With HSE06 hybrid DFT, we obtain for ordered Ca0.5Sr0.5O2 (C2/m, #12) (at p = 12 GPa) a calculated minimum direct energy gap of 4.598 eV.